First-principles data

At the PET-OMAD-S (machine-learned potential) level, ordered TlGaSe0.5TeS0.5 (Pm) shows a highest zone-centre vibration of the computed cell of 325.7 cm⁻¹.

According to PBEsol, the (10-10) face of wurtzite MgSe (7.3 Å film) has an ionization energy of 6.33 eV.

According to LDA, the (110) face of ordered PbS0.5Se0.5 (P4mm) (15.3 Å film) has an ionization energy of 4.50 eV.

According to PBEsol, substitutional platinum on the gold site (Pt_Au) in Ag3Au (P-6m2) (25% Pt) has a lattice constant a of 2.855 Å, a lattice constant c of 9.385 Å, a mean distance from the doped site to its 12 nearest neighbours of 2.860 Å and a change in volume per atom of -0.842 %.